First-principles data

Task: estimate the HSE result for EuAuZn₂Ge [Fmm2].
Answer: magnetic moment 1.4 μB/atom

Q: What does HSE give for Sc substituting for Ti in beta-Al2TiO5 [Cmcm] (1 in 6) (remark: doubtful: it includes the strain energy of another functional's geometry)?
A: The energy of substitution is 2.8 eV.

Task: estimate the GGA-PBEsol result for Zr₃Ti₃Ge₂Si [P-62m].
Answer: volume per atom 17 Å³ per atom

Q: What does GGA-PBEsol give for the (10-11) surface of NiCu2 [P-3m1] (10.2 Å film)?
A: The E_surf is 1.9 J/m².

Task: estimate the HSE12 result for the (100) surface plane of GdCuGa₃ [I4mm] (6.1 Å thick).
Answer: magnetic moment 1.4 μB/atom

Q: What does HSE give for ZrNb3C3 [R3m]?
A: The electronic DOS in a window of about ±0.4 eV centered on the Fermi energy is 0.451 states/eV per atom.

Q: What does SG4 give for a Cd_Ag center (next to 2 Ag, 4 Cu, 2 In and 3 Sn) in Ag₃Cu₂InSn₂ [Pm] (1 out of 12)?
A: The electronic DOS in a window of about ±0.4 eV centered on the Fermi energy is 0.330 states/eV per atom.

Task: estimate the GGA-PBEsol result for V3Pd6Cu2Ag [Cmmm].
Answer: electronic DOS in a window of about ±0.4 eV centered on the Fermi energy 0.857 states/eV per atom and ΔE_mix vs. P4/mmm VPd₂Ag and P4/mmm VPd₂Cu 14.24 meV per atom

Task: estimate the rev-vdW-DF2 result for NiAs-type PtSn.
Answer: electronic DOS in a window of about ±0.4 eV centered on the Fermi energy 0.365 states/eV per atom

Task: estimate the r²SCAN result for an Au_Sn center in 4H-SnS₂ [P6₃mc] (1 out of 18).
Answer: total magnetization of the cell 1 μ_B and largest on-site spin moment 0.256 μ_B

Q: What does r²SCAN give for Mg₂YCu₂Ge₂ [R-3m]?
A: The lattice constant a is 4.217 Å and the length of lattice vector c is 24.31 Å.

Task: estimate the HSE result for a neutral Pt-on-Sb antisite in LiMgPtSb [F-43m] (32-atom cell).
Answer: electronic DOS in a window of about ±0.4 eV centered on the Fermi energy 0.163 states/eV per atom

Q: What does rev-vdW-DF2 give for WSSe [Pnnm]?
A: The direction-averaged hole mass m_h (harmonic mean) is 0.806 mₑ.

Q: What does DSH give for YMoN3 [C2/c]?
A: The strong optical absorption onset E_onset at 10 μm⁻¹ is 3.500 eV, the optical reflectance for 589 nm light is 22.63 %, the real refractive index (589 nm) is 2.815, the k at 589 nm is 0.000, the real refractive index (193 nm) is 2.296 and the k at 193 nm is 1.614.

Task: estimate the optB86b-vdW result for Pb3SnSe4 [Cmmm].
Answer: calculated E_gap (HOMO-LUMO) 0.021 eV

Q: What does r²SCAN give for Cl substituting for P in chalcopyrite CdGeP2 [I-42d] (1 in 16)?
A: The energy of substitution is 0.2 eV.